First-principles data

Crystal & Symmetry & Case & Method & Remark & Result \\
\hline
InSe & Pmmn, No. 59 & Cd substituting for In (Cd_In) (6-fold site), site fraction 1/12 & r²SCAN+rVV10 & - & substitutional energy 0.11 eV \\
Rb4SiO4 & P-1, No. 2 & - & r2SCAN meta-GGA & - & volume 20.1 Å³/atom \\
Mo3VS6Se2 & Cm & neutral Se vacancy (site 2 of 2), 24-atom cell, from the pure elements & r²SCAN+D3(BJ) & - & defect formation energy 3.00 eV \\
HfSeTe & C2/m & - & rVV10 & - & DOS within ~0.4 eV of E_F 0.181 states/eV per atom \\
ScTiNi4Al2 & Amm2, No. 38 & - & DFT (PBEsol) & - & DOS within ~0.4 eV of E_F 0.734 states/eV per atom \\
PdAgS4 (010) & P2/c, No. 13 & 11.6-Å-thick slab & HISS & doubtful: it includes the strain energy of another functional's geometry & surface energy 0.14 J/m² \\
ScBi2SbTe6 & Pm & - & MGGAC & - & electron effective mass 0.51 mₑ \\
Y3GaN & Pm-3m & - & HISS & - & DOS within ~0.4 eV of E_F 0.355 states/eV per atom \\
In3AlAs2Sb2 & Amm2 & Pb substituting for In (site 2 of 2), 1 in 12 & r2SCAN meta-GGA & - & substitutional energy 1.11 eV \\
Pb3CdS2Se2 & R-3m & Ga substituting for Cd, 1 in 4 & r2SCAN meta-GGA & - & a 4.190 Å; unit-cell parameter c 41.25 Å; doped-site bond distance d_avg, averaged over the 6 nearest neighbours 2.787 Å; change in average atomic volume -0.458 % \\
V3WRh8 & C2/m, No. 12 & - & HISS+SOC & - & computed energy band gap 0.00 eV \\
BaI2 & P31m, No. 157 & S substituting for I (S_I) (4-fold site), site fraction 1/18 & HSE06@PBE & - & computed max. energy gap near E_F 2.158 eV; computed occupied-unoccupied gap 1.610 eV; net magnetic moment of the simulation cell (spin only) 1 μ_B; largest on-site spin moment 0.312 μ_B \\
HgO & P3221 & Se substituting for Hg, 1 in 12 & r²SCAN+rVV10 & - & substitutional energy 1.14 eV \\
Zr4NiGe & I422 & (100) surface, 6.5 Å film & DFT-LDA & doubtful: it includes the strain energy of another functional's geometry & surface energy 2.25 J/m² \\
ScCr2Ga4 & I4/mmm, No. 139 & - & DFT (PBEsol) & - & elastic constant C13 66.91 GPa; elastic constant C33 289.2 GPa; elastic constant C44 81.22 GPa; largest on-site spin moment 0.224 μ_B; polycrystalline Poisson's ratio ν (Hill average) 0.256; speed of sound (longitudinal, polycrystalline) 5.998 km/s \\
Ru5Pt7 & Cm & - & r2SCAN meta-GGA & - & DOS within ~0.4 eV of E_F 0.991 states/eV per atom \\